## AlCl4 on Al-terminated Ni2Al3(10-11)
RPBE//rev-vdW-DF2 results
remark: the same calculation in rev-vdW-DF2 missed its lab check; some starts fell apart, so it may be short-lived
E_form (ref. Al(s), HCl(g), H2(g)): -5.54 eV

## H_i in the interfacial region of GeO2 on Ge(001), 0.3 Å from interface 2 on the amorphous GeO2 side, Fermi level at the Ge VBM, H2 molecules as reference, 1 O neighbours (q = +1), 1 Ge neighbours (q = -1)
HISS results
remark: one site in one model; its rebonding leaves an atom further out short of a bond; not checked against measurements
formation energy of the 0 charge state: 1.19 eV
formation energy of the -1 charge state: 1.78 eV

## P on In's site near the interface of Al2O3 on In-terminated InP(001), 0.9 Å into the InP from interface 1, the upper cation-terminated (001) face of InP against Al2O3, at a site bonded to 2 O + 2 P, Fermi level at the VBM of InP, against black P and tetragonal In
hybrid DFT (HSE06) results
remark: one site in one model; a hybrid's energy for a metal is a doubtful reference; not checked against measurements
formation energy of the +2 charge state: -1.62 eV

## Cl interstitial in amorphous In-Ga-Zn-O (In:Ga:Zn = 2:1:1), at a site where it rests at charge -1 as a chloride ion, with Cl bonded to Ga at 2.49 Å, In at 2.68 Å, In at 2.74 Å, In at 2.93 Å, Fermi level at the conduction band minimum, against ½Cl2
HISS results
remark: a learned potential made the glass; not checked against measurements; one site in one model; includes a lasting rearrangement of the glass
energy required to form the defect in charge state -1: -0.88 eV

## C2H5 adsorbate on Rh(111) with an existing adlayer of 1.9 C5H4Me per nm², supercell area of 1.57 nm²
r2SCAN+rVV10//rev-vdW-DF2 results
remark: the same calculation in rev-vdW-DF2 missed its lab check on clean surfaces; the slab's lower magnetic state isn't used
E_form using CH4 gas and H2 gas as references: 1.04 eV

## atomic H on the (110) facet of CoAl terminated by both Al and Co, precovered with 13.2 Al per square nanometre, supercell area of 0.91 nm²
optB88-vdW//rev-vdW-DF2 results
remark: the same calculation in rev-vdW-DF2 missed its lab check on clean surfaces; the surface itself rearranges
formation energy referenced to gas-phase H2: -0.42 eV
change in adsorption energy relative to the clean surface (positive = weaker binding): 0.26 eV

## F_O defect in a-Ga-Zn-O (Ga/Zn = 5/1), site: O, original coordination: 3 Ga (1.86, 1.86, 1.95 Å), Fermi level: CBM, reference states: ½F2 and ½O2
DD-PBE0 results
remark: a learned potential made the glass; not checked against measurements; one site in one model
energy required to form the defect in charge state +1: 0.64 eV
energy required to form the defect in charge state -1: -0.96 eV

## oxygen vacancy (V_O) close to the interface between amorphous ZrO2 and amorphous SiO2, 5.6 Å deep in a-SiO2 from interface 2, bonded to 2 Si, for EF at the valence band edge of a-ZrO2 and O2 molecules as the reservoir
DFT (r2SCAN) results
remark: one site in one model; not checked against measurements
formation energy of the 0 charge state: 5.00 eV